{"formula": "At2Br", "sg": "C2", "case": "free-standing 2D crystal, N = 4 layers", "xc": "r²SCAN+D3(BJ)", "average nearest-neighbor distance [Å]": 2.859, "thickness excluding van der Waals radii [Å]": 14.52, "mean spacing of neighbouring layers [Å]": 3.888}
{"formula": "Mn5Si3", "sg": "P6_3/mcm", "case": "Cu(Mn) (15-fold site), on 1 of 20 sublattice sites", "xc": "DFT-r2SCAN", "remark": "doubtful: the cells may be in different spin or electronic states, so their differences needn't come from the stated change", "M_tot per cell [μ_B]": 46.12}
{"formula": "Al5AuRu4", "sg": "P4/mmm", "case": "(110) surface plane, 8.6 Å thick film", "xc": "DFT-r2SCAN", "N(E) within ~0.2 eV of E_F [states/eV per atom]": 0.592}
{"formula": "ordered In0.75Ga0.25Te0.5Se0.5", "sg": "Cm", "xc": "r²SCAN+D3(BJ)", "cell volume per atom [Å3/atom]": 31}
{"formula": "NbOBr3 (niobium oxytribromide)", "sg": "P-42_1m", "case": "neutral V(Nb), 40-atom host supercell", "xc": "rVV10", "calculated electronic gap between occupied and empty levels [eV]": 0.403}
{"formula": "ordered YSc1.5Al0.5N3", "sg": "Pm", "xc": "rev-vdW-DF2", "calculated electronic gap between occupied and empty levels [eV]": 0.129}
{"formula": "CGa2Mo2", "sg": "P6_3/mmc", "case": "O(C), with 25% oxygen", "xc": "DFT-r2SCAN", "remark": "doubtful: the cells may differ in a second way, such as a distortion that only some of them made, so their differences needn't come from the stated change", "N(E) within ~0.4 eV of E_F [states/eV per atom]": 0.451}
{"formula": "Sc8As3Te3Se", "sg": "R-3m", "xc": "DFT-r2SCAN", "N(E) within ~0.4 eV of E_F [states/eV per atom]": 0.528}
{"formula": "ordered In0.5Ga0.25Al0.25Te", "sg": "I-42m", "case": "(100) surface plane, 16.6 Å thick film", "xc": "DFT-PBEsol", "remark": "doubtful: the cells may differ in a second way, such as a distortion that only some of them made, so their differences needn't come from the stated change", "ionisation energy [eV]": 4.9}
{"formula": "BaBeHP", "sg": "P3m1", "case": "(11-20) surface plane, 6.0 Å thick film", "xc": "DFT-HSE06", "z_max − z_min of the slab's atomic positions [Å]": 5.784, "shortest interatomic distance [Å]": 1.421}
{"formula": "Ni2AgSi", "case": "(110) film, about 8 Å thick (on the ordered crystal's own axes), with Cu for the outermost Ag", "xc": "DFT-r2SCAN", "E_vac − E_F [eV]": 4.6}
{"formula": "PdSe2 (palladium diselenide)", "sg": "Pa-3", "case": "Ta(Pd), on 1 of 8 sublattice sites", "xc": "SCAN", "remark": "doubtful: it includes the strain energy of another functional's geometry", "substitution energy [eV]": -0.3}
{"formula": "Ag9SrZn3", "sg": "P-1", "case": "neutral V(Ag) (14-fold site), pure-element reservoirs, 26-atom supercell", "xc": "DFT-r2SCAN", "formation energy E_f [eV]": 0.7}
{"formula": "ordered Ga0.25Al0.75Sb", "sg": "P3m1", "case": "neutral V(Sb) (site 1 of 4), 32-atom host supercell", "xc": "vdW-DF2", "remark": "doubtful: the moment doesn't fit the electron count, so bands are partly filled on this k-mesh", "M_tot per cell [μ_B]": 0.668, "largest atomic spin magnetic moment [μ_B]": 0.041}
{"formula": "Au5Al", "sg": "P-62m", "xc": "DFT-PBEsol", "B_0 [GPa]": 166}
{"formula": "AgBi2FS3", "sg": "P2_1/m", "case": "(010) surface plane, 7.9 Å thick film", "xc": "DFT-r2SCAN", "average nearest-neighbor distance [Å]": 2.437, "z_max − z_min of the slab's atomic positions [Å]": 7.098, "shortest interatomic distance [Å]": 2.200}
{"formula": "C3Ge3Si4Sn2", "sg": "Pm", "case": "neutral Si(Sn) (next to 1 C), pure-element reservoirs, 24-atom supercell", "xc": "vdW-DF2", "remark": "doubtful: it includes the strain energy of another functional's geometry", "formation energy E_f [eV]": -1.5}
{"formula": "F6WZn", "sg": "R-3", "case": "neutral V(W), pure-element reservoirs, 32-atom supercell", "xc": "r²SCAN+SOC", "formation energy E_f [eV]": 2.2}
{"formula": "BiSbAs2", "sg": "R3m", "xc": "rVV10", "N(E) within ~0.4 eV of E_F [states/eV per atom]": 0.190}
{"formula": "ordered In0.75Ga0.25P0.5As0.5", "sg": "P-4m2", "case": "neutral V(P) (next to 2 Ga and 2 In), 32-atom host supercell", "xc": "DFT-HSE06", "calculated largest gap near E_F [eV]": 0.520, "calculated electronic gap between occupied and empty levels [eV]": 0.000}
{"formula": "PtSnTe", "sg": "Pca21", "case": "(100) surface, 13.0 Å film", "xc": "DFT-HSE06", "remark": "doubtful: it includes the strain energy of another functional's geometry", "surface energy per unit area [J m⁻²]": 0.9}
{"formula": "CuNi3Ru4", "sg": "P2/m", "xc": "DFT-r2SCAN", "unit cell dimension a [Å]": 4.513, "b [Å]": 2.600, "lattice constant c [Å]": 8.508, "density [g cm⁻³]": 10.85, "average nearest-neighbor distance [Å]": 2.542, "mean nearest-neighbour (NN) distance of copper for a coordination number of 12 [Å]": 2.585}
{"formula": "Ta2NbW2Mo", "sg": "I4mm", "xc": "MACE-MPA-0 (machine-learned potential)", "speed of sound (shear waves, polycrystal) [km s⁻¹]": 2.410, "elastic Debye temperature θ_D [K]": 314.0}
{"formula": "Si8C7Ge", "sg": "F-43m", "case": "neutral C interstitial, 64-atom cell", "xc": "DFT-HSE06", "calculated largest gap near E_F [eV]": 0.516, "calculated electronic gap between occupied and empty levels [eV]": 0.516, "M_tot per cell [μ_B]": 2, "largest atomic spin magnetic moment [μ_B]": 0.307}
{"formula": "In5MgNi", "sg": "P4/mmm", "case": "neutral V(In) (11-fold site), 28-atom host supercell", "xc": "PBEsol+DMFT", "largest local d moment surviving at long times in the paramagnet [μ_B]": 0.061, "instantaneous d-shell moment (maximum over sites) [μ_B]": 0.959}
{"formula": "LaPd4Sr3", "sg": "P4/mmm", "xc": "DFT-PBEsol", "N(E) within ~0.4 eV of E_F [states/eV per atom]": 0.376}
{"formula": "Fe6Ga6Hf", "sg": "Immm", "case": "neutral V(Ga) (site 1 of 3), 26-atom host supercell", "xc": "PBEsol+DMFT", "largest local d moment surviving at long times in the paramagnet [μ_B]": 1.568, "instantaneous d-shell moment (maximum over sites) [μ_B]": 2.224}
{"formula": "Ge2Si2C", "sg": "Imm2", "xc": "r²SCAN+rVV10", "remark": "doubtful: it includes the strain energy of another functional's geometry", "ΔH_f [eV per atom]": 0.4}
{"formula": "InMgNi", "sg": "Pnma", "case": "(010) surface plane, 10.7 Å thick film", "xc": "DFT-HSE06", "remark": "doubtful: it includes the strain energy of another functional's geometry", "surface energy per unit area [J m⁻²]": 1.0}
{"formula": "Ge6Nb2Ti", "sg": "C222", "case": "(001) surface plane, 13.5 Å thick film", "xc": "DFT-HSE06", "calculated E_gap [eV]": 0.0}
{"formula": "YPd2Ga", "sg": "Pnma", "xc": "WC", "N(E) within ~0.4 eV of E_F [states/eV per atom]": 0.514}
{"formula": "Ba2CuPPd6", "sg": "R-3m", "case": "(11-20) surface plane, 10.2 Å thick film", "xc": "DFT-r2SCAN", "N(E) within ~0.2 eV of E_F [states/eV per atom]": 0.396}